compound	case	theory	remark	result
the aqueous equilibrium [Ni(H2O)6]²⁺ + C2H2O2S²⁻ ⇌ [Ni(C2H2O2S)(H2O)4] + 2 H2O	ligand, in any protonation state: thioglycolate	r2SCAN-D4/SMD//B3LYP-D4 with 12 explicit outer waters	the same calculation in ωB97M-V/SMD missed its lab check; the method's mean absolute error on like measurements is 1.9 log units	log10 K_assoc at T = 25 °C 8.5
gaseous RhH(CO)4	name: tetracarbonylhydridorhodium	ωB97X-D3(BJ)	-	E_ZPE 1.092 eV
a rearranged form of hydroxylated hexagonal La2O3(0001), with OH, after adsorbing 6.7 HCl per nm²	1.20 nm² cell	r2SCAN+rVV10	a rebuilt layer, which a real surface needn't reach	mean Bader charge per added hydrogen atom bonded to 1 O 0.59 e; average H–O bond length of added H bonded to 1 O 0.975 angstrom
amorphous Ga-Zn-O with Ga:Zn = 1:5	Zn atom (bonded to 3 O; 1.90 Å from the defect) at an O vacancy (charge 0; the missing O was bonded to 4 Zn; nearest metals Zn at 1.4 Å, Zn at 1.9 Å, Zn at 1.9 Å, Ga at 3.3 Å and Zn at 3.5 Å)	LAK on r2SCAN geometries	such values missed their lab check; a learned potential made the glass	C_Q(⁶⁷Zn) 26.9 MHz